Computed values

r²SCAN run on monoclinic AuRhSe4 (space group C2/m) finished: electric field gradient (EFG) Vzz at rhodium nuclei = -2.07 ×10²¹ V/m², ηQ(Rh) = 0.81
r²SCAN+rVV10 run on tetragonal CaEu2AsCl3 (space group P4/mmm) finished: electric field gradient (EFG) Vzz at calcium nuclei = -5.23 ×10²¹ V/m², ηQ(Ca) = 0.00, Ca quadrupolar coupling magnitude = 5.16 MHz, highest pure quadrupole resonance frequency of calcium = 1.11 MHz, electric field gradient (EFG) Vzz at europium nuclei = -20.2 ×10²¹ V/m², ηQ(Eu) = 0.16